formula & case & theory & remark & energy of the transition state less that on the clean surface, both relative to the gas [eV] \\
\hline
BH$_3$* dissociation into BH$_2$* + H* on the Ru(0001) surface at an acac coverage of 2.5 nm⁻² & 1.59 nm² cell, acac: acetylacetonate & rev-vdW-DF2 & this method missed its lab check on clean surfaces' barriers; the clean surface's cell may differ in width; the top lies below the separated reactants or products & 0.07 \\
bond-breaking step MoCl$_2$* → MoCl* + Cl* on carbon-precovered molybdenum (110), 5.3 C nm⁻² & A = 1.12 nm² & rev-vdW-DF2 & this method missed its lab check on clean surfaces' barriers; the layer has a lower arrangement that the search missed; the layer rearranges into a higher form than its reference, and a lower one may exist & -0.36 \\
splitting of adsorbed H$_2$ into 2 hydrogen adatoms on the (111) surface of rhodium precovered with 2.5 ethylcyclopentadienyl ligands per square nanometer & A = 1.57 nm² & rev-vdW-DF2 & this method missed its lab check on clean surfaces' barriers; it binds differently on the clean surface; the clean surface's cell may differ in width & 0.40 \\